First-principles data

* orthorhombic Sr2RhAg (space group Amm2): r²SCAN bulk resistivity times mean free path along the axis where the product is largest 102 ×10⁻¹⁶ Ω m²
* NiAs-type CrSb: r²SCAN bulk resistivity times mean free path along the axis where the product is largest 32.4 ×10⁻¹⁶ Ω m²
* Hf6FeGe2 (space group P-62m): r²SCAN bulk resistivity times mean free path along the axis where the product is largest 30.4 ×10⁻¹⁶ Ω m², transport spin polarization 24 %
* hexagonal YRh3Ge2 (space group P6_3/mmc): r²SCAN bulk resistivity times mean free path along the axis where the product is largest 23.7 ×10⁻¹⁶ Ω m²
* tetragonal Ba2NiBiN (space group P4/mmm): r2SCAN+rVV10 bulk resistivity times mean free path along the axis where the product is largest 345 ×10⁻¹⁶ Ω m²
* Sc2SbN (space group P4/nmm): r²SCAN bulk resistivity times mean free path along the axis where the product is largest 105 ×10⁻¹⁶ Ω m²
* Y2NiPt3Ge4 (space group P-4m2): r²SCAN bulk resistivity times mean free path along the axis where the product is largest 15.9 ×10⁻¹⁶ Ω m²
* La5Ag2C2 (space group Pbam): r²SCAN bulk resistivity times mean free path along the axis where the product is largest 38.4 ×10⁻¹⁶ Ω m², transport spin polarization -1 %
* monoclinic Sc3ZrRu (space group C2/m): r²SCAN bulk resistivity times mean free path along the axis where the product is largest 46.3 ×10⁻¹⁶ Ω m²
* Ca2Pd3Ge2 (space group Pmma): r²SCAN bulk resistivity times mean free path along the axis where the product is largest 65.9 ×10⁻¹⁶ Ω m²
* orthorhombic BaLa2Te3 (space group Immm): r2SCAN+rVV10 bulk resistivity times mean free path along the axis where the product is largest 26.2 ×10⁻¹⁶ Ω m²
* monoclinic TaW4Mo (space group P2_1/m): r²SCAN bulk resistivity times mean free path along the axis where the product is largest 11.2 ×10⁻¹⁶ Ω m²
* monoclinic Mg2Pd5Au2 (space group C2/m): r²SCAN bulk resistivity times mean free path along the axis where the product is largest 17.7 ×10⁻¹⁶ Ω m²
* tetragonal Rh5Zn4Sn (space group P4/mmm): r²SCAN bulk resistivity times mean free path along the axis where the product is largest 24.9 ×10⁻¹⁶ Ω m²
* tetragonal FePt4Ag (space group P4/mmm): r²SCAN bulk resistivity times mean free path along the axis where the product is largest 22.9 ×10⁻¹⁶ Ω m², transport spin polarization 8 %
* orthorhombic Ti4Fe3Co (space group Pmmm): r²SCAN bulk resistivity times mean free path along the axis where the product is largest 14.9 ×10⁻¹⁶ Ω m², transport spin polarization 37 %